Simulation summary

formula  space group  case  theory  remark  result
reaction Si3H8* → SiH3SiH2* + SiH3* on Si-terminated C54-TiSi2(111) precovered with 15.4 F per nm²  -  1.36 nm² cell  RPBE//rev-vdW-DF2  the layer has a lower arrangement that the search missed; the surface itself rearranges; counts from the reactant's rearranged layer; the top may be too high, as its layer is in a higher form than the reactant's; may include a further rebuilding of the surface; only an estimate, as no saddle converged; it binds differently on the clean surface  TS energy shift, covered minus clean surface, gas-referenced 3.32 eV
the gas-phase abstraction Si(CH3)4 + CH3 → Si(CH2)(CH3)3 + CH4  -  -  ωB97M-V//ωB97X-D3(BJ)  -  Eckart tunneling correction factor for the highest transition state at 100 °C 13; Eckart tunneling correction factor for the highest transition state at 200 °C 4.3; Eckart tunneling correction factor for the highest transition state at 300 °C 2.6; Eckart tunneling correction factor for the highest transition state at 400 °C 2
MFM capacitor at 0 V (ferroelectric: Pca21 Hf0.5Zr0.5O2 (111), both electrodes: Ir (111))  -  6 cation planes thick, ordered alloy, fcc Ir strained to fit the film, abrupt single-domain model, polarization counted from cubic fluorite, with 1/2 O removed for each outermost cation at its top interface, polarized toward the top interface, at the interface that the polarization points away from  r²SCAN+rVV10  not checked against measurements  surface density of contacts between the film's O and the electrode's Ir 8.8 per nm²; min. contact length (film O to electrode Ir) 1.98 angstrom; mean interfacial bond length between film O and electrode Ir 2.16 angstrom; surface density of contacts between the film's Hf and the electrode's Ir 15.5 per nm²; min. contact length (film Hf to electrode Ir) 2.99 angstrom; mean interfacial bond length between film Hf and electrode Ir 3.44 angstrom
4H-silicon carbide  -  pair made of a vacant C site and a vanadium dopant on a Si site, 4H polytype, charge -2, spin 1/2, on the hexagonal site of C and the quasi-cubic site of Si, about Cs symmetry, nucleus: C with 4 Si at 1.88 to 1.91 Å, 2.85 Å from the atom with the most spin  PBEsol on HSE06 geometries  -  ¹³C isotropic hyperfine parameter a_iso -5.61 MHz; ¹³C anisotropic hyperfine parameter b (A∥ = a + 2b) -0.39 MHz; net spin within the atom's Voronoi cell -0.004 electrons
hexagonal gallium nitride  -  Br dopant on a N site, charge +2  PBEsol (partly with r²SCAN force constants) + T-matrix  not checked against measurements; the defect's scattering is probably a little low; a charged defect's resonance can depend on the cell's size  first (lowest) phonon-scattering resonance frequency, from phase shifts, whether sharp or broad 2.7 THz
HfZrO4  Pc  W on Hf's site, polar orthorhombic phase, Hf and Zr in alternate (001) planes, charge -2, spin 1, about C1 symmetry, nucleus: O with 2 Zr at 1.99 to 2.10 Å and 1 W at 2.07 Å, 2.07 Å from the atom with the most spin  DD-PBE0 on HSE06 geometries  this charge is never the stable one  ¹⁷O A_iso -1.85 MHz; axial component of the ¹⁷O hyperfine tensor, (A∥ − A_iso)/2 2.99 MHz; net spin within the atom's Voronoi cell 0.086 electrons
Sr- and W-codoped o-Hf0.5Zr0.5O2 (Pca2₁), Sr at 6.25% and W at 6.25% of the cation sublattice  -  stress-free, one quasi-random Hf14Zr14Sr2W2O64 cell, uniform polarization reversal with the polar and spacer layers swapping roles  r²SCAN+rVV10  not checked against measurements  ferroelectric switching barrier 28.9 meV per formula unit; relative energy of the reversed state (initial state = 0, dopants not redistributed) -7.2 meV per formula unit; P_s = ΔP/2 along the c axis 52.3 μC cm⁻²
rock-salt magnesium oxide  -  F-F pair (F_O–F_O), charge +1, spin 1/2, about D2h symmetry, nucleus: Mg with 5 O at 2.04 to 2.10 Å and 1 F at 2.19 Å, 3.09 Å from the atom with the most spin, mean of 4 alike  HSE06  this charge is never the stable one  C_Q(²⁵Mg) 5.24 MHz; EFG asymmetry parameter η 0.07; net spin within the atom's Voronoi cell 0.020 electrons; l = 0 projected spin population in the atom's PAW sphere 0.004 electrons; local p-channel spin population (PAW-sphere projection) 0.001 electrons
hexagonal lanthana  P-3m1  Zr-Hf pair (Zr_La–Hf_La), charge +2, on the O site with 4 La at 2.37 to 2.45 Å, atom: O with 1 Hf at 2.16 Å, 1 Zr at 2.16 Å and 2 La at 2.53 Å, 2.2 Å from the defect  PBEsol ΔSCF on r²SCAN geometries  such values missed their lab check  O 1s binding energy shift with respect to the corresponding site in the pristine bulk 0.59 eV; O 1s core-level binding energy shift relative to the average over O sites in the perfect crystal 0.71 eV
β-Ga2O3  C2/m  Fe on Ga's site next to Zn on Ga's site, charge 0, spin 2, on the Ga site with 4 O at a mean 1.84 Å and the Ga site with 6 O at a mean 2.00 Å, about C1 symmetry, nucleus: Ga with 6 O at 1.92 to 2.06 Å, 3.07 Å from the atom with the most spin  DD-PBE0 on HSE06 geometries  -  nuclear quadrupole coupling constant (NQCC) of gallium-69 19.1 MHz; net spin within the atom's Voronoi cell 0.005 electrons
tetragonal (P42/nmc) Hf0.5Zr0.5O2 with S on 6.25% of the anion sites  -  stress-free, one quasi-random Hf16Zr16O60S4 cell  GGA-PBEsol  the same calculation in r2SCAN+rVV10 missed its lab check; the tetragonal cell is distorted, and is tetragonal only on average  energy above the polar orthorhombic phase (Pca2_1) 48.4 meV per formula unit
amorphous In-Ga-Zn oxide (In:Ga:Zn = 1:4:1)  -  O atom (bonded to 3 Ga and 1 Zn at 1.84 to 2.19 Å), defect-free, quenched sample 4  LAK on r²SCAN geometries  such values missed their lab check; a learned potential made the glass  C_Q(¹⁷O) 3.32 MHz
amorphous Ga-Zn oxide (Ga:Zn = 1:1)  -  O atom (bonded to 2 Ga and 1 Zn; 3.79 Å from the defect) at an O vacancy (charge +2; the missing O was bonded to 2 Ga and 1 Zn; nearest metals Ga at 2.0 Å, Ga at 2.4 Å, Zn at 2.7 Å, Ga at 3.5 Å and Ga at 3.7 Å)  LAK on r²SCAN geometries  such values missed their lab check; a learned potential made the glass  C_Q(¹⁷O) 6.32 MHz
Pd2Al3  P-3m1  free-standing 0.97 nm diameter [0001] nanowire, 24 atoms per repeat, as Al14Pd10  PBEsol on rescaled r²SCAN geometries  -  g(E_F), electronic density of states per atom at the Fermi level 0.452 states/(eV atom)
solid Zn(C18H24N3)2 (C18H24N3 has SMILES CC(C)(C)c1cccc([N-]c2cccc(C(C)(C)C)n2)n1)  -  molecular crystal, space group P21, 4 formula units per primitive cell  rev-vdW-DF2  -  mean Zn-N bond length 2.041 angstrom; shortest H···H contact between neighboring molecules 2.05 angstrom; min. intermol. C-H dist. 2.65 angstrom; min. intermol. N-H dist. 2.61 angstrom
O dangling bond (backed by three Hf) with Cl in place of the O near the interface of amorphous HfO2 on monolayer WS2  -  1.5 Å into the amorphous HfO2 from interface 2  HISS  one site in one model; not checked against measurements  passivation reaction energy (negative if exothermic) exchanging atoms with Cl2 molecules and O2 molecules (Fermi level at mid-gap of monolayer WS2) 0.20 eV